DFT results

We ran transition-state theory on r2SCAN+rVV10 on the reaction O-H* + O-HfI3* → (O)2HfI2* + HI (later ligand exchange; following O-H* + HfI4 → O-HfI3* + HI; the grafted Hf is bonded to one O and one OH of the surface) on amorphous SiO₂ surface bearing 4.1 OH groups per nm² (1.45 nm² cell) (remark: this method missed its lab check on barriers; one patch of a glass that a learned potential made; the products lie above the transition state) and found that its log10 of the rate constant of crossing the barrier in s⁻¹ (100 °C) is 7.7, its log10 of the rate constant of crossing the barrier in s⁻¹ (200 °C) is 8.9, its log10 of the rate constant of crossing the barrier in s⁻¹ (300 °C) is 9.6 and its log10 of the rate constant of crossing the barrier in s⁻¹ (400 °C) is 10.2.
We ran transition-state theory on HSE06-D3(BJ)//r2SCAN+rVV10 on the reaction O-H* + BCl3 → O-BCl2* + HCl (first ligand exchange) on Si(100)-2×1 surface with one OH and one H per dimer and all OH groups aligned on one side of the row (1.18 nm² cell) (remark: r2SCAN+rVV10 missed its lab check on barriers) and found that its log10 of the rate constant of crossing the barrier in s⁻¹ (from the adsorbed state, 400 °C) is 5.9.
When the reaction SiH3CH3(g) → SiH2CH3* + H* (dissociative adsorption) at two neighbouring rebonded atoms at a step's foot (bare Ge and bare Ge) on otherwise H-covered Si(001)-(2×1) with SB steps (rebonded) (4.73 nm² cell) is calculated with transition-state theory on HSE06-D3(BJ)//r2SCAN+rVV10 (remark: r2SCAN+rVV10 missed its lab check on barriers), the log10 of the rate constant of crossing the barrier in s⁻¹ (from the adsorbed state, 800 °C) is 11.2 and the log10 of the rate constant of crossing the barrier in s⁻¹ (from the adsorbed state, 1000 °C) is 11.4.